Ca2TaVO6 [P2_1/c, no. 14]; HSE06; theoretical Eg (direct) 2.75 eV; volumetric mass density 5.83 g/cc; energy relative to competing phases -27 meV per atom
RbCa2Th2Ti4VO16 [P2_1/c, no. 14]; HSE06; theoretical Eg (direct) 1.62 eV
AgTa3V2O13 [P1, no. 1]; HSE06; theoretical Eg (direct) 3.82 eV
Sr2(CN2)F2 [P6_3/mmc, no. 194]; HSE06; theoretical Eg (direct) 5.04 eV